compound & space group & case & method & remark & result \\
\hline
Sr$_{2}$WN$_{3}$ & P$\bar{1}$ & T = 300 K & DFT (r2SCAN) & - & frequency below which phonons contribute 50% of κ$_{L}$ 52 cm-1; frequency below which phonons contribute 90% of κ$_{L}$ 146 cm-1 \\
ordered Ga$_{0.875}$Al$_{0.125}$Sb & F$\bar{4}$3m & conduction electrons & HSE06 with spin–orbit coupling & - & maximum PF/τ at 300 K with a Seebeck coefficient of at least 100 μV/K in magnitude 8.6 ×10¹⁰ W/(m K² s); maximum PF/τ at 600 K with a Seebeck coefficient of at least 100 μV/K in magnitude 26 ×10¹⁰ W/(m K² s); maximum PF/τ at 900 K with a Seebeck coefficient of at least 100 μV/K in magnitude 69 ×10¹⁰ W/(m K² s) \\
ErWC$_{2}$ & Pnma & conduction electrons & r2SCAN with spin–orbit coupling & The undoped crystal's own electrons and holes change the coefficient by 10 μV/K or more up to 10²¹ per cm³ at 300 K, up to 10²¹ at 600 K and up to 10²¹ at 900 K, and the second set's often at heavier doping and lower temperature too. Those values hang on the overlap, and on giving electrons and holes the same relaxation time. r2SCAN can close a real gap & S (900 K, doping 1e+18 cm⁻³) -5 μV/K; S (900 K, doping 1e+19 cm⁻³) -5 μV/K; S (900 K, doping 1e+20 cm⁻³) -5 μV/K; S (900 K, doping 1e+21 cm⁻³) -4 μV/K \\
Tb$_{3}$CuSnS$_{7}$ & P6$_{3}$ & T = 300 K & DFT (r2SCAN) & - & median free path of the heat carriers 23 nm; thermal-conductivity-weighted median phonon group velocity 1.9 km/s; median relaxation time of heat-carrying phonons 12 ps \\
Ba$_{2}$MgSnS$_{5}$ & Cmc2$_{1}$ & - & r2SCAN+rVV10 & - & total-energy difference E(nonpolar reference) − E(polar) 103 meV atom⁻¹ \\
MgGe$_{2}$Se$_{3}$ & Immm & - & r2SCAN with spin–orbit coupling & The undoped crystal's own electrons and holes change the coefficient by 10 μV/K or more up to 10¹⁹ per cm³ at 900 K, and the second set's often at heavier doping and lower temperature too. Those values hang on the gap, and on giving electrons and holes the same relaxation time. r2SCAN usually makes a gap too narrow. HSE06 gives these bands a gap of 0.88 eV & n$_{i}$ at 600 K 4.8e+16 cm⁻³; n$_{i}$ at 900 K 1e+18 cm⁻³ \\
MgSn$_{3}$Te$_{4}$ & P4/mmm & - & r2SCAN+rVV10 & - & average on-site IFC (Mg) 29 N/m; average on-site IFC (Sn) 45 N/m; average on-site IFC (Te) 57 N/m \\
Ti3NbC4 & Cmmm & - & DFT (r2SCAN) & - & minimum titanium–carbon bond distance d$_{min}$ 2.17 Å; minimum niobium–carbon bond distance d$_{min}$ 2.20 Å \\
triclinic tungstia & - & T = 600 K & DFT (r2SCAN) & - & median free path of the heat carriers 5.9 nm; thermal-conductivity-weighted median phonon group velocity 2.8 km/s; median relaxation time of heat-carrying phonons 2.0 ps \\
V2O3F & Amm2 & at 300 K & r2SCAN+U & - & κ$_{L}$,a 25 W/m·K; κ$_{ph}$ ∥ b 17 W/m·K; lattice thermal conductivity along the c axis 8.8 W/m·K \\
CuCoV4O12 & P1 & at 300 K & r2SCAN+U & - & median free path of the heat carriers 6.4 nm; thermal-conductivity-weighted median phonon group velocity 2.6 km/s; median relaxation time of heat-carrying phonons 2.5 ps \\
CaZrO$_{3}$ (calcium zirconium trioxide) & Cmcm & conduction electrons & r2SCAN with spin–orbit coupling & - & S (600 K, doping 1e+18 cm⁻³) -562 μV/K; S (600 K, doping 1e+19 cm⁻³) -365 μV/K; S (600 K, doping 1e+20 cm⁻³) -180 μV/K; S (600 K, doping 1e+21 cm⁻³) -72 μV/K \\